Calculated properties

compound & space group & system & functional & result \\
\hline
WMoTa2N4 & P-6m2, No. 187 & 2 + 2 superlattice & PW91 & density of states N(E) averaged over approximately EF ± 0.4 eV 0.408 states/eV per atom \\
Li2SrTaNbO7 & P4/mmm & 2 + 2 superlattice & AM05 & cell volume per atom 11.9 Å³/atom \\
HfGe & P6_3/mmc, No. 194 & - & r²SCAN & density of states N(E) averaged over approximately EF ± 0.4 eV 0.290 states/eV per atom \\
ZrTiN2 & P-3m1 & 2 + 2 superlattice & LDA & calculated energy gap 0.00 eV \\
FeCoNi2B4 & Pmm2 & 1 + 1 superlattice & GGA-PBE & net spin moment 0.14 μB per atom \\
Fe2PdPtNi4 & Pm & 2 + 2 superlattice & GGA-PBEsol & formation energy -0.09 eV/atom \\
Zn2MgCdSe2S2 & P3m1, No. 156 & 2 + 2 superlattice & revPBE & cell volume per atom 25.3 Å³/atom \\
iron(II) bromide & - & sheet & r²SCAN+rVV10 & net spin moment 1.33 μB per atom \\